r2SCAN+rVV10 predicts that Rb5KTe3 in C2/c, #15 has a calculated E_g of 2.2 eV. r2SCAN predicts that ZrCo2GaAl4 in I4/mmm has a zirconium 4d density of states at the Fermi energy per eV per zirconium atom of 0.76, a cobalt 3d density of states at the Fermi energy per eV per cobalt atom of 0.60, a gallium 4s density of states at the Fermi energy per eV per gallium atom of 0.011, a gallium 4p density of states at the Fermi energy per eV per gallium atom of 0.13 and an aluminum 3p density of states at the Fermi energy per eV per aluminum atom of 0.14. r2SCAN gives Zr2Zn3 in P4/mbm, #127 a smallest zinc–zinc separation d_min of 2.46 Å and a nearest-neighbour Zr–Zn distance of 2.76 Å. r2SCAN gives Mn2CoIn in Imm2, #44 a ρλ along the worst axis of 73.4 ×10⁻¹⁶ Ω m². r2SCAN+rVV10 shifted to the HSE06 gap predicts that SnGeI4 in P2/m, #10 has a static refractive index n(0) of 2.71, an ion-clamped dielectric constant of 7.35, a refractive index at 589 nm of 3.03, a birefringence in the long-wavelength limit of 0.111, a birefringence value (Δn) at λ = 589 nm of 0.181 and a direct absorption onset at α = 1 μm⁻¹ of 2.63 eV. r2SCAN+rVV10 shifted to the HSE06 gap predicts that RbNa3Be4Cl12 in R32, #155 has a static refractive index n(0) of 1.56, an ion-clamped dielectric constant of 2.44, a refractive index at 589 nm of 1.58, a birefringence in the long-wavelength limit of 0.057, a birefringence value (Δn) at λ = 589 nm of 0.060 and a constringence of 53. r2SCAN gives Zr4GaGe3 in Pm, #6 a plasma frequency of 3.04 eV, an rms Fermi velocity ⟨v_F²⟩^(1/2) of 4.02 ×10⁵ m/s, a product of electrical resistivity ρ and carrier mean free path λ of 22.9 ×10⁻¹⁶ Ω m², a minimum plasma frequency of 2.35 eV, a largest intraband plasma frequency of 3.73 eV and an electrical resistivity times electron mean free path (ρ·λ) for transport along the best axis of 15.4 ×10⁻¹⁶ Ω m². HSE06 predicts that Tl2SnCl6 in Fm-3m, #225 has a calculated smallest valence-to-conduction band separation at the same k-point of 3.69 eV, a calculated band gap including spin-orbit coupling of 3.46 eV and a calculated direct gap E_g,dir with spin-orbit coupling included of 3.67 eV. r2SCAN+rVV10 gives BaCeS3 in Pnma, #62 a calculated E_g of 1.4 eV. r2SCAN predicts that VMnSi in P-62m, #189 has an average Bader charge of V of 0.97 e, an average Bader charge of Mn of 0.06 e and an average Bader charge of Si of -1.04 e. r2SCAN predicts that CoFeS3 in Cmc21 has a d ln M/d ln V of 5.48 and a bulk modulus B of 127 GPa. r2SCAN predicts that Ba3Zn2NpO9 in P-3m1, #164 has a magnetic moment of 0.1 Bohr magnetons per atom. r2SCAN gives MgP3O9 in Cc, #9 a stiffness matrix element C11 of 89.7 GPa, a stiffness matrix element C12 of 20.9 GPa, a stiffness matrix element C13 of 13.8 GPa, a stiffness matrix element C22 of 86.3 GPa, a stiffness matrix element C23 of 29.2 GPa and a stiffness matrix element C33 of 63.3 GPa. r2SCAN gives Li2AgBrCl2 in Cmc2_1, #36 an electron band mass of 0.47 m0. HSE06 predicts that CoTi(PO4)2 in P1, #1 has a calculated E_g of 2.4 eV. r2SCAN gives Mg2GeO4 in Pnma, #62 an electron DOS mass m_de of 0.40 m0, a CB effective density of states at 300 K of 6.3e+18 cm⁻³, an energy separation to the next conduction band of 1.38 eV, an effective hole mass of 2.4 m0, a valence band DOS mass of 2.9 m0 and a N_V (300 K) of 1.2e+20 cm⁻³.